Calculated properties

Q: What does PBEsol give for HfTaAlC [P-6m2, No. 187] (same cell size and shape as TiTaAlC)?
A: The density of states N(E) averaged over approximately EF ± 0.2 eV is 0.304 states/eV per atom.

Q: What does optB88-vdW give for ordered Sn0.5Ge0.25Si0.25 [P3m1, No. 156]?
A: The density of states N(E) averaged over approximately EF ± 0.2 eV is 0.164 states/eV per atom.

Task: estimate the PBEsol result for Ru5Ni [P-6m2].
Answer: density of states N(E) averaged over approximately EF ± 0.2 eV 0.967 states/eV per atom, VRH shear modulus G 175.4 GPa, E_VRH 444.9 GPa, C11 572.2 GPa, C12 203.9 GPa and C13 181.3 GPa

Q: What does vdW-DF-cx give for Pd4AuIn [C2/m, No. 12] (P = 6 GPa)?
A: The density of states N(E) averaged over approximately EF ± 0.2 eV is 0.470 states/eV per atom.